DFT results

Within one-shot HSE06 on r2SCAN+rVV10 orbitals and geometries, an isolated slab with 6 metal-atom layers built from bulk P21/c HfO2 in the (010) orientation (adsorbate density 4 H2O/26 Å² on each face) (remark: not checked against measurements; some molecules are loosely bound and turn easily; sensitive to the arrangement of H; the k-mesh can miss a band edge) is found to have a two-surface average ionization energy (IE) of 6.43 eV, an electron affinity averaged over both surfaces of 0.83 eV and a calculated band gap Eg (counting any surface states) of 5.60 eV.

an isolated slab with 6 metal-atom layers built from bulk non-polar Pbcn ZrO2 in the (001) orientation (indexed with a = 5.0 Å, b = 5.6 Å, c = 5.2 Å, no adsorbates) was studied in r2SCAN+rVV10 (remark: not checked against measurements; the Pbcn crystal isn't quite a minimum; the film left that phase as it relaxed, and what it became depends on the search; the k-mesh can miss a band edge), where its two-surface average ionization energy (IE) equals 7.68 eV, its electron affinity averaged over both surfaces equals 3.71 eV and its calculated band gap Eg (counting any surface states) equals 3.97 eV.

Within one-shot HSE06 on r2SCAN+rVV10 orbitals and geometries, a Pca2_1 Hf0.5Zr0.5O2 (110) slab in vacuum (8 cation layers) (polarization along c, alternating Hf and Zr planes, 1 O per 37 Å² cell on each surface replaced by 2 F each) (remark: this method missed its lab check; the k-mesh can miss a band edge) is found to have an IE from the bulk valence band edge (two-face mean) of 9.07 eV.